Calculated properties

Pt4S2Se5Te [#156] by sX-LDA => DOS within ~0.4 eV of E_F 0.232 states/eV per atom
NbVB4 [Pmmm], 1 + 1 superlattice by HSE => DOS within ~0.4 eV of E_F 0.309 states/eV per atom
CoPd3Ni8 [C2/m] by GGA-PBEsol => DOS within ~0.4 eV of E_F 1.441 states/eV per atom, spin polarization near the Fermi level -64.94 %, Voigt–Reuss–Hill shear modulus 94.54 GPa, Young's modulus (Voigt–Reuss–Hill average) 248.1 GPa, highest phonon frequency at q = 0 for the cell used in the calculation 299.5 1/cm, maximum atom-resolved spin moment 1.909 μ_B
TaNb5S6 [#162] by HSE => DOS within ~0.4 eV of E_F 0.492 states/eV per atom
Mg2Rh2Ge [#12] by DFT-LDA => DOS within ~0.4 eV of E_F 0.422 states/eV per atom
Ba4MgZn3Ge4 [#121] by r2SCAN+SOC => DOS within ~0.4 eV of E_F 0.152 states/eV per atom
Ti6NbMoGe4 [#12] by r2SCAN+SOC => DOS within ~0.4 eV of E_F 0.691 states/eV per atom
Ta2WB6 [#166] by LDA (VWN) => DOS within ~0.4 eV of E_F 0.361 states/eV per atom
TaNi2 [I4/mmm] by r²SCAN => DOS within ~0.4 eV of E_F 0.425 states/eV per atom, highest phonon frequency at q = 0 for the cell used in the calculation 258.6 1/cm
Fe2BiSbO8 [#71] by r2SCAN+rVV10 (remark: not the ground state) => DOS within ~0.4 eV of E_F 0.082 states/eV per atom, spin polarization near the Fermi level 80.33 %, maximum atom-resolved spin moment 4.088 μ_B
Cu4Ni2Sn3Sb3 [#155], +2% biaxial strain parallel to (11-20) by r²SCAN => DOS within ~0.4 eV of E_F 0.395 states/eV per atom, ⟨σ_∥⟩ (tension positive) 2.687 GPa
Sc4PAsBi2 [#10] by r²SCAN => DOS within ~0.4 eV of E_F 0.266 states/eV per atom, highest phonon frequency at q = 0 for the cell used in the calculation 280.2 1/cm